DFT results

DFT-r2SCAN predicts that Ca$_2$Fe$_3$IrGe$_4$ (calcium iron iridium germanide) in P1 has an enthalpy of formation of -0.41 eV atom⁻¹.

r2SCAN+U+rVV10 predicts that CsFe$_{12}$Si$_{16}$O$_{48}$ in P1 has a mean atomic volume of 12.8 A^3/atom.